Calculated properties

compound & symmetry & system & functional & remark & surface energy [J/m²] \\
\hline
ε-Ti2N(110) & - & - & DFT (r2SCAN) & - & 2.5 \\
AgZnInSe3 & I-42d & (105) surface & r2SCAN+rVV10 & - & 0.5 \\
SrAl4O7(31-1) & C2/c & - & r2SCAN+rVV10 & - & 1.5 \\
ZnBeO2 & I-42d & (110) surface & r2SCAN+rVV10 & - & 1.5 \\
SrBi2Nb2O9 & Cmc21 & (511) surface & r2SCAN+rVV10 & - & 1.1 \\
reidite (ZrSiO4) & - & (103) surface & r2SCAN+rVV10 & - & 1.7 \\
Ti6C2N(210) & P4_2/mnm & - & DFT (r2SCAN) & - & 2.4 \\
Cu3Au-type VIr3(221) & - & - & DFT (r2SCAN) & - & 3.1 \\
Fe6IrSi(102) & P4/mmm & - & DFT (r2SCAN) & - & 2.4 \\
YRu2Si2(001) & I4/mmm & - & DFT (r2SCAN) & - & 1.6 \\
BaMgCrF7(10-1) & P2_1/c & - & r2SCAN+U & - & 0.6 \\
CaY2Ge4O12(110) & Cmme & - & DFT (r2SCAN) & may be polar & 1.4 \\
Y4TeS2(10-14) & R-3m & - & r2SCAN+rVV10 & - & 1.0 \\
RbAu3Ga2(100) & Pnma & - & DFT (r2SCAN) & - & 0.6 \\
CuGaTeS & I212121 & (011) surface & r2SCAN+rVV10 & - & 0.5 \\
HfZr2Bi3(010) & Cmcm & - & DFT (r2SCAN) & - & 0.7 \\
InSn2S4 & R-3m & (0001) surface & r2SCAN+rVV10 & - & 0.2 \\
Cr3Si-type V3Ge(110) & - & - & DFT (r2SCAN) & - & 2.4 \\
AlSiCN(130) & Pmn2_1 & - & DFT (r2SCAN) & - & 2.5 \\
Ca2OS & Pmmn & (001) surface & DFT (r2SCAN) & - & 0.6 \\
Ca3Cu4Si4(017) & Immm & - & DFT (r2SCAN) & - & 1.1 \\
RbY(TeO3)2(100) & Pnma & - & DFT (r2SCAN) & - & 0.4 \\
Ta2Cr2C3(10-17) & R-3m & spin-unpolarized & DFT-PBEsol & - & 2.0 \\
Sr2CuGa(001) & Amm2 & - & DFT (r2SCAN) & - & 0.4 \\